First-principles data

A Cl atom (in ClH7HfN3Si; bonded to Si; accepting an H bond from N) of the adsorbed product of the step Hf-N-H* + SiH2Cl2 → Hf-N-SiH2Cl* + HCl (earlier: HfCl4 binds at N-H and loses Cl as HCl, then NH3 replaces the grafted group's Cl with NH2, releasing HCl (three times)) on β-Si3N4(0001) with 6.0 NH2 and 6.0 NH per nm² (coverage 0.67 per nm²) was studied in PBEsol ΔSCF on r2SCAN+rVV10 geometries (remark: its lab check passed, but had no case like this; the product may have lower forms), where its Cl 2p3/2 BE (vs. E$_{vac}$ of the adsorbate-free surface, one-point calibration to experiment) equals 201.06 eV.
Within r2SCAN+rVV10, a shorted capacitor of polar (Pca21) ZrO2 (001) between Cu(111) electrodes (8 cation planes thick, fcc Cu strained to fit the film, abrupt single-domain model, polarization counted from cubic fluorite, planes counted from the interface that the polarization points away from) (remark: not checked against measurements) is found to have a PDOS of cation plane 7 at the Fermi level of 0.0046 per eV per cation and a PDOS of cation plane 8 at the Fermi level of 0.092 per eV per cation.
Within HSE06 on r2SCAN geometries, an O atom (bonded to 2 In and 2 Zn; 3.20 Å from the defect) at interstitial H (charge +1; as a hydroxyl; nearest metals Ga at 2.4 Å, Zn at 2.5 Å, In at 2.5 Å, Zn at 2.7 Å and In at 2.7 Å) in amorphous phase of In-Ga-Zn-O with 4:2:3 cation stoichiometry (remark: such values missed their lab check; a learned potential made the glass) is found to have a ¹⁷O quadrupolar coupling constant C_Q of 2.47 MHz.
Within r²SCAN, an O atom (bonded to 1 In, 1 Ga and 1 Zn; 2.76 Å from the defect) at an O vacancy (charge 0; the missing O was bonded to 2 In, 1 Ga and 1 Zn; nearest metals Ga at 1.7 Å, In at 2.0 Å, In at 2.2 Å, Zn at 2.2 Å and Zn at 3.1 Å) in amorphous phase of In-Ga-Zn-O with 2:1:1 cation stoichiometry (remark: such values missed their lab check; a learned potential made the glass; it may ionize in a larger cell) is found to have a ¹⁷O quadrupolar coupling constant C_Q of 5.13 MHz and an asymmetry parameter η of the electric field gradient tensor of 0.71.
Within scalar-relativistic r2SCAN, an isolated pair of neutral Cr and W atoms (lowest electronic state found, positive if the W end is positive) is found to have a μ(R = 1.3 Å) of -1.68 D, a μ(R = 1.4 Å) of -1.77 D, a μ(R = 1.5 Å) of -1.87 D, a μ(R = 1.6 Å) of -1.78 D, a μ(R = 1.8 Å) of -1.22 D and a μ(R = 2 Å) of -1.12 D.
dissociation of adsorbed SiI$_{4}$ into SiI$_{3}$* and I* on Si-terminated NbSi$_{2}$(10-12) was studied in harmonic transition-state theory on RPBE//rev-vdW-DF2 (remark: it probably has a faster way to split), where its log10 k$_{b}$ (s⁻¹ per site, unit coverages) at 300 °C equals -1.2 and its common logarithm of the reaction probability per molecule striking the surface from the gas at 300 °C equals -9.1.
Within r2SCAN+rVV10 + harmonic transition-state theory on rescaled rev-vdW-DF2 geometries and vibrations, inward diffusion of H at the Ru(0001) surface (1.7 H atoms/nm², from its most stable site on the surface to that up to 2.15 Å deep, no tunneling) is found to have a common logarithm of the first-order rate constant (s⁻¹) at 200 °C of 1.0, a common logarithm of the first-order rate constant (s⁻¹) at 300 °C of 3.1 and a common logarithm of the first-order rate constant (s⁻¹) at 400 °C of 4.6.
The reaction O-H* + Hf(NEt2)4 → O-Hf(NEt2)3* + HNEt2 (first ligand exchange) on hydroxylated monoclinic HfO2(-111), with 2.3 terminal OH and 2.3 bridging OH per nm² (1.31 nm² cell) was studied in HSE06-D3(BJ)//r2SCAN+rVV10 (remark: r2SCAN+rVV10 missed its lab check on barriers; crowded by its periodic images), where its energy barrier measured from the adsorbed state equals 0.04 eV, its transition-state energy relative to the separated reactants equals -2.27 eV and its barrier for the back reaction of the adsorbed products equals 0.23 eV.
A Ge-on-Zr substitution (GeZr) in ferroelectric orthorhombic zirconia was studied in r2SCAN with HSE06 band edges + a polaron self-interaction correction (remark: the carriers may be the host's own; a charge may not be stable; the host's gap may be too narrow; the carriers probably lie mostly on the host's atoms), where its ε(2+/+) − E$_{v}$ equals 0.87 eV and its E$_{c}$ − ε(2+/+) equals 4.63 eV.
A Hg-on-Ga substitution (HgGa) in monoclinic IGZO (No. 10) (ordered cations, spin moment of 0 μB in the +1 charge state and 1 μB in the 0 charge state) was studied in r²SCAN (remark: a lower electronic state was found; one charge would lose its carrier to a band; such energies were too low in their lab check), where its photon energy of vertical emission on electron capture at charge +1, if radiative equals 1.46 eV and its vertical photoionisation energy for hole release from charge state +1 equals 0.33 eV.
The reaction F* + SiF3* → SiF4 (ligand's removal by a reducing agent's fragment; following SiF4 → SiF3* + F*; the grafted Si is bonded to one Ir of the surface) on uncovered Ir(111) surface (A = 1.02 nm² per surface cell) was studied in r2SCAN+rVV10, where its transition-state interatomic distance of the Si–F bond made in the reaction equals 1.68 Å, its TS bond length of the Si–Ir bond that is cleaved equals 2.77 Å, its TS bond length of the F–Ir bond that is cleaved equals 2.25 Å and its lower limit of the transition-state imaginary frequency equals 125 1/cm.
Within HSE, Mo substituting for Te in free-standing monolayer 2H-MoTe$_{2}$ (remark: the defect holds the carrier little better than the perfect sheet does; such values missed their lab check) is found to have an ε(-/2-) − E$_{v}$ of 1.82 eV, an E$_{c}$ − ε(-/2-) of -0.25 eV and a defect level ε(-1/-2) with respect to the vacuum level of -3.40 eV.